Q: What does SCAN give for tetragonal Be$_{2}$BaAs$_{2}$ [I4/mmm]?
A: The volume is 20 Å3/atom.

Task: estimate the PET-MAD-S 1.6 (machine-learned potential) result for orthorhombic CaF$_{2}$ [Pnnm].
Answer: formation energy per atom -4.2 eV atom⁻¹
In the lab, CaF2 (fluorite, Fm-3m) shows a formation enthalpy of -1228 kJ/mol (298.15 K).

Q: What does DFT (PBEsol) give for cubic W$_{2}$TaTi [F$\bar{4}$3m] (remark: without LO-TO splitting)?
A: The highest-frequency Γ mode without LO–TO splitting is 266 cm-1.

Q: What does r²SCANh give for orthorhombic ZnPb$_{4}$S$_{4}$Te [Imm2]?
A: The volume is 33 Å3/atom.

Q: What does r2SCAN meta-GGA give for rhombohedral Cd$_{2}$YAsO$_{6}$ [R3]?
A: The ε(0) is 20.

Q: What does DFT (PBEsol) give for trigonal FeV$_{2}$ [P$\bar{3}$m1] (at 2.5 GPa)?
A: The volume is 12 Å3/atom.

Task: estimate the DFT (PBEsol) result for orthorhombic Sr$_{3}$BrCl$_{5}$ [Amm2].
Answer: softest optical mode frequency at q = 0 (negative if unstable) 43.82 cm-1, relative permittivity ε$_{r}$ (electronic contribution, averaged over directions) 3.358 and zero-frequency electronic refractive index (directional average) 1.833

Q: What does r2SCAN meta-GGA give for orthorhombic NiGe [Pnma] (+1.6% biaxial strain in the (010) plane, other dimensions held)?
A: The calculated energy band gap is 0.0 eV.

Task: estimate the r2SCAN meta-GGA result for monoclinic V$_{2}$MgS$_{6}$ [C2/m] ((001)-plane biaxial strain: -3%).
Answer: softest optical mode frequency at q = 0 (negative if unstable) 85.93 cm-1

Q: What does DFT (PBEsol) give for Ca2Rh [I4/mmm]?
A: The softest optical mode frequency at q = 0 (negative if unstable) is 104.5 cm-1, the ρ$_{ph}$(300 K) in the ab plane is 5.540 μΩ-cm, the phonon-limited resistivity along the c axis at 300 K is 5.419 μΩ-cm, the dimensionless electron–phonon coupling λ$_{el}$-ph is 0.113 and the mean free path of electrons at 300 K is 27.15 nm.

Q: What does DFT (PBEsol) give for orthorhombic Ge$_{3}$Si$_{7}$ [Imm2] ([010] axis strained uniaxially by -0.5%)?
A: The calculated energy band gap is 0.3 eV.
When Si0.70Ge0.30 (alloy, amorphous) is measured, the optical gap is 1.5 eV (film, hydrogenated amorphous alloy).

Q: What does AM05 give for cubic FeSc$_{3}$O [Pm$\bar{3}$m] ((111)-plane biaxial strain: -1.5%)?
A: The N(E) within ~0.2 eV of E$_{F}$ is 1.182 states/eV per atom, the spin polarization around the Fermi energy is 16.09 % and the maximum local spin moment is 2.255 μB.